formula  case  theory  remark  result
the gas-phase reaction MnF3 → MnF2 + F  -  PBE0-D3(BJ)  -  d_reactant(Mn-F), leaving ligand 1.742 Å; summed Wiberg-Mayer bond order to the departing ligand 0.63; reciprocal of the compliance constant of the bond that breaks 425 N/m; Bader fragment charge of the leaving ligand before dissociation -0.66 e; electronic bond dissociation energy without fragment relaxation 412 kJ mol⁻¹
amorphous In-Ga-Zn-O (In:Ga:Zn = 1:3:6)  In atom (neighbours O at 2.08, 2.15, 2.17, 2.17 and 2.25 Å; nearest metal Zn at 3.04 Å; 5.01 Å from the defect) at an O vacancy (charge +1; the missing O was bonded to 1 In and 2 Zn; nearest metals In at 2.0 Å, Zn at 2.5 Å, Zn at 2.9 Å, Zn at 2.9 Å and Zn at 3.0 Å)  LAK on r2SCAN geometries  a learned potential made the glass; it may ionize in a larger cell; this form is never the stable one in HSE06  spin-up minus spin-down s-electron count in the atomic PAW sphere 0.008 electrons; p-projected spin density integrated over the atomic PAW sphere 0.006 electrons; local d spin magnetization in the PAW sphere 0.001 electrons